Computed values

crystal & case & theory & remark & removal energy (at the easiest site found, with any ligands taken from the surface) [eV] \\
\hline
initially unpassivated silicon (111), 2×2 adatom model with rest atoms, after adsorbing 10.4 bromine atoms per nm² & removal of one surface atom as SiBr2(g), simulation cell with a 1.53 nm² cross-section parallel to the surface & rev-vdW-DF2//r2SCAN+rVV10 & not checked against measurements; a rebuilt layer, which a real surface needn't reach; an upper bound & 1.54 \\